compound	symmetry	system	theory	remark	result
reaction Ta(CO)* → Ta* + CO* on N-terminated ε-TaN(10-11)	-	-	harmonic transition-state theory on rev-vdW-DF2	this method missed its lab check on barriers; a lower minimum than the products' lies just after the saddle	log10 of the backward rate constant in s⁻¹ (300 °C, per site at unit coverages) 13.1
elementary step CH<sub>3</sub>NCH* + * → CH<sub>3</sub>N* + CH* on Mo(110)	-	-	harmonic transition-state theory on RPBE//rev-vdW-DF2	-	log10 of the forward rate constant in s⁻¹ (200 °C) 5.2; log10 of the forward rate constant in s⁻¹ (300 °C) 6.6; log10 of the forward rate constant in s⁻¹ (400 °C) 7.6; log10 of the backward rate constant in s⁻¹ (300 °C, per site at unit coverages) -4.0
Al(Me-amd)(CH3) adsorbed on Ru(10-11)	-	Me-amd: N,N'-dimethylacetamidinate	rev-vdW-DF2	-	C-C bond length within the adsorbate 1.51 Å
fcc Ir(111)/O (6.9 atoms/nm²)/fcc Ir(111) interface	-	listed from the bottom up, close-packed rows parallel, the two leads aligned	PBEsol	the same calculation in r2SCAN missed its lab check; an idealized interface	work of separation (at the weakest cut) 2.89 J/m²
monolayer of MoS2, then modified (added O: 0.7 per nm²)	-	recoil ejection of O from the surface, kick along the outward normal to the O atom, which has 1 O-S bond to the surface and is outermost, 1.40 nm² cell at 0 K	r2SCAN+rVV10 on r2SCAN geometries	not checked against measurements	frozen-atom removal energy (to take neutral O far away with every atom frozen) 3.43 eV
Ti(OiPr)4 adsorbed on TiN(111), with a full layer of O in the places of the next N, and H on one O in three	-	coverage 0.62 per nm², intact	r2SCAN+rVV10	not checked against measurements; an idealized termination	adsorption energy (negative if bound) -2.10 eV
a-InGaZnO (In:Ga:Zn = 1:3:2)	-	Ga atom (bonded to 4 O; 3.70 Å from the defect) at an O vacancy holding one H (charge +1; as H on metal; the missing O was bonded to 2 In, 1 Ga and 1 Zn; nearest metals In at 2.1 Å, In at 2.2 Å, Ga at 2.2 Å, Zn at 2.6 Å and Zn at 3.6 Å)	LAK on r2SCAN geometries	such values missed their lab check; a learned potential made the glass	quadrupole coupling C_Q of ⁷¹Ga 9.8 MHz
pair of neutral Fe and In atoms in vacuum	-	lowest electronic state found, head-on collision, by centre-of-mass energy	scalar-relativistic ωB97M-V	not checked against measurements	distance of closest approach (at 1 eV) 2.032 Å; distance of closest approach (at 3 eV) 1.883 Å; distance of closest approach (at 10 eV) 1.643 Å; distance of closest approach (at 30 eV) 1.387 Å; distance of closest approach (at 100 eV) 1.100 Å; distance of closest approach (at 300 eV) 0.843 Å
Ta_ad on Al-terminated D0_22-Al<sub>3</sub>Ta(101)	-	ideal cut, lowest-energy termination	RPBE + transition-state theory with r2SCAN vibrations	the same calculation in r2SCAN missed its lab check on pure metals' adatoms; its lowest form is Ta on Al's site plus Al adatom; a lower path may exist; this ideal face wouldn't be stable in equilibrium	log10 of the defect's own diffusion coefficient in cm²/s at 300 °C (across [010]) -21.5; log10 of the surface mass-transport diffusivity δD in cm³/s at 100 °C (across [010], stoichiometric crystal) -42.0; log10 of the surface mass-transport diffusivity δD in cm³/s at 300 °C (across [010], stoichiometric crystal) -31.0; log10 of the surface mass-transport diffusivity δD in cm³/s at 400 °C (across [010], stoichiometric crystal) -27.9
4-formula-unit perovskite SrTiO<sub>3</sub> cell containing 1 Ga and 1 Ta in place of Ti atoms	-	lowest arrangement found, stress-free, space group P4, pseudocubic axes a ≤ b ≤ c, single domain at 0 K and fixed strain	r2SCAN+rVV10 with PBEsol's Born charges and ε∞	this method missed its lab check; functionals disagree on whether it's polar; the cell is polar, so this may be a frozen ferroelectric's response; omits the quantum motion that keeps real SrTiO3 non-polar	permittivity between fields of ±1 MV/cm (along b) 71.9; polarization induced by 1 MV/cm (along b) 6.28 μC/cm²; energy density stored at 1 MV/cm (along b) 3.04 J/cm³
Al<sub>2</sub>O<sub>3</sub>	R-3c	slip by 1/3[01-1-1] on the (01-12) plane, between atomic planes 1.35 Å apart	LDA on r2SCAN geometries	not checked against measurements	unstable stacking fault energy (relaxed only along the normal) 4584 mJ/m²
oxygen vacancy near the a-HfO<sub>2</sub>/a-In<sub>2</sub>O<sub>3</sub> interface	-	1.3 Å into the amorphous In2O3 from interface 1, at a site bonded to 1 Hf + 3 In, Fermi level at the VBM of amorphous In2O3, against O2 molecules	HSE06	one site in one model; a nearby site is lower; a lower state of another sort isn't counted; a lower structure may be missing; not checked against measurements	formation energy (charge +2) -2.66 eV
RhPb	P6/mmm	-	HSE06	not checked against measurements; the lattice has imaginary phonons at 295 K in one or more functionals	product ρλ of resistivity and mean free path (constant mean free path, along a) 52.9 ×10⁻¹⁶ Ω m²; product ρλ of resistivity and mean free path (constant mean free path, along c) 6.75 ×10⁻¹⁶ Ω m²; product ρλ of resistivity and mean free path (constant mean free path, averaged over directions) 16.1 ×10⁻¹⁶ Ω m²
gaseous B(SH)3	-	name: tris(sulfanyl)borane	PBE0-D3(BJ)//ωB97X-D3(BJ)	not checked against measurements	vertical ionization energy 9.59 eV; adiabatic ionization energy 9.44 eV
amorphous HfO<sub>2</sub> surface with an OH density of 6.7 nm⁻²	-	reaction O-H* + Ru(tmm)(CO)3 → O-Ru(CO)3(tmm·H)* (Ru(tmm)(CO)3 = tricarbonyl(trimethylenemethane)ruthenium) at a full inhibitor layer of trimethoxy(propyl)silane (bound by Si(nPr)(OMe)3 + H* → SiC5H13O2* + CH4O; 2.5 per nm²), less one molecule per cell,, 1.19 nm² cell	ωB97M-V//r2SCAN+rVV10	not checked against measurements; one patch of a glass that a learned potential made; other bonds change too	reaction energy (from the separated reactants to the adsorbed products) -0.79 eV
gas-phase reaction InH2(OiPr) → InH2 + OiPr	-	-	ωB97M(2)//PBE0-D3(BJ)	not checked against measurements	bond dissociation enthalpy at 298 K 341.8 kJ/mol